Calculated properties

Q: What does SevenNet-l3i5+D3(BJ) (machine-learned potential) give for CaIn2O4 [Cmcm] (+1% biaxial strain in the (100) plane)?
A: The lowest zone-centre optic mode frequency (negative when imaginary) is 49.38 cm^-1.

Task: estimate the LDA (VWN) result for CdZn2BeTe4 [P-42m, no. 111].
Answer: average electron effective mass 0.10 m₀

Q: What does HSE06 give for MgHg3ZnTe5 [R3m] (+2.4% uniaxial strain along [11-20], other dimensions held)?
A: The calculated electronic band gap is 0.44 eV.

Task: estimate the PBEsol+D3 result for Ga4Al2N4SbP [Cm].
Answer: electronic DOS in a window of about ±0.4 eV centered on the Fermi energy 0.103 states/eV per atom

Task: estimate the PBEsol result for AlCdAsSe [R3m, no. 160].
Answer: average volume per atom 25.1 Å³ per atom

Task: estimate the r2SCAN result for PtRuO4 [Cmmm, no. 65] (external pressure of 2 GPa).
Answer: average volume per atom 10.6 Å³ per atom

Q: What does r2SCAN give for ordered In0.2Ga0.8Sb [Imm2, no. 44]?
A: The heat of formation is -0.23 eV atom⁻¹.

Task: estimate the PBEsol result for ordered Zr2Se0.75S0.25 [Imm2, no. 44].
Answer: heat of formation -0.98 eV atom⁻¹

Task: estimate the HSE06 result for K3H2F [P-3m1].
Answer: calculated direct band gap 5.143 eV

Task: estimate the r2SCAN result for Bi2K2O2SSe [P4mm, no. 99] (remark: doubtful: it includes the strain energy of another functional's geometry).
Answer: heat of formation -0.89 eV atom⁻¹

Q: What does PBEsol give for Rb2K2SeS [Pmn21] (remark: without LO-TO splitting)?
A: The highest phonon wavenumber at q = 0 (without LO–TO splitting) is 185 cm^-1.

Task: estimate the r2SCAN result for NiSc [Pm-3m, no. 221] (remark: without LO-TO splitting).
Answer: highest phonon wavenumber at q = 0 (without LO–TO splitting) 201 cm^-1